Calculated properties

At the PBEsol level, Al2BPAs2 (#156) (at 3 GPa) shows a calculated minimum direct band gap of 0.367 eV. According to LAK, CuInSe2 (#115) has a calculated minimum direct band gap of 0.299 eV. When CuInSe2 (chalcopyrite, I-42d) is measured, the band gap is 1.0 eV (direct). According to PBE0, BeZn3S4 (R3m) (+2.4% uniaxial strain along [1-100]) has a calculated minimum direct band gap of 4.399 eV. At the HISS level, hexagonal Ge2Bi2Te5 (#164) shows a calculated minimum direct band gap of 1.136 eV. According to HSE06, InGa3P3Sb (R3m) has a calculated minimum direct band gap of 0.384 eV. According to LDA, hexagonal Ga2S3 (+1% biaxial strain in the (0001) plane) has a calculated minimum direct band gap of 1.609 eV. Experiment gives unstrained Ga2S3 (Cc) a band gap of 3.2 eV. According to HSE06, wurtzite-kesterite Ag2ZnSiS4 (-3% uniaxial strain along [001], other dimensions held) has a calculated minimum direct band gap of 3.143 eV, an E_strained − E_unstrained of 5.497 meV/atom and a σ (uniaxial, tension positive) of -2.777 GPa. When unstrained Ag2ZnSiS4 (monoclinic, Pc) is measured, the band gap is 3.28 eV (direct). According to DD-RSH-CAM, KNbO3 (#99) (-1.5% uniaxial strain along [001]) has a calculated minimum direct band gap of 4.913 eV. According to PBEsol, YNbN2 (#194) (+1.5% biaxial strain in the (0001) plane) (remark: doubtful: the gap is so narrow that the bands may be crossed or inverted) has a calculated minimum direct band gap of 0.307 eV. At the rev-vdW-DF2 level, YSc2AlN4 (Pmmm) shows a calculated minimum direct band gap of 0.343 eV. According to r²SCAN+D3(BJ)-ATM, brookite TiO2 (#61) (-1.6% uniaxial strain along [001]) has a calculated minimum direct band gap of 2.729 eV. In experiments on unstrained TiO2 (brookite, Pbca), the band gap is 3.2 eV (direct). According to DD-r²SCANH, Sr2SiO4 (#11) has a calculated minimum direct band gap of 8.178 eV. At the RS-DDH level, BaLu2S4 (#227) shows a calculated minimum direct band gap of 4.179 eV. At the HSE06 level, Mg2Cd2ZnTe5 (#160) (+3.38% shear strain between [0001] and [1-100]) shows a calculated minimum direct band gap of 2.022 eV. According to GW (G0W0 from PBE), KNa2Sb (#225) (-0.8% biaxial strain in the (001) plane) has a calculated minimum direct band gap of 1.627 eV. Experiment gives unstrained KNa2Sb (Fm-3m) a band gap of 1.0 eV. According to AM05, ZnSc2SnN4 (#82) has a calculated minimum direct band gap of 2.606 eV. According to HSE12, CdSnPAs (#24) has a calculated minimum direct band gap of 0.961 eV. According to GW (G0W0 from r²SCAN), ordered Ga0.6Al0.4P (#44) has a calculated minimum direct band gap of 2.353 eV. At the r2SCAN level, YAlN2 (P3m1) shows a calculated minimum direct band gap of 2.939 eV. At the LDA level, Pb2SnSTe2 (P3m1) (at 6 GPa) (remark: doubtful: the k-points may have missed a band edge, or a crossing of bands) shows a calculated minimum direct band gap of 0.222 eV. At the revTPSS level, thortveitite-type Y2Si2O7 (-1% biaxial strain in the (001) plane) shows a calculated minimum direct band gap of 5.143 eV. According to rVV10, SnGeO2 (P4/nmm) (+2% uniaxial strain along [100], other dimensions held) has a calculated minimum direct band gap of 1.912 eV. According to HSE06, MgSeO4 (#82) (+1.5% biaxial strain in the (001) plane, other dimensions held) has a calculated minimum direct band gap of 6.251 eV. At the HSE06 level, TiNH (#216) (+3% shear strain between [001] and [110]) shows a calculated minimum direct band gap of 1.549 eV, an E_strained − E_unstrained of 0.135 meV/atom and a shear stress component of 0.729 GPa.